First-principles data

## (010)-oriented double perovskite In<sub>2</sub>MnNiO<sub>6</sub> surface, 5.3 Å film
vdW-DF2 results
remark: doubtful: it includes the strain energy of another functional's geometry
surface energy γ: 1.18 J/m^2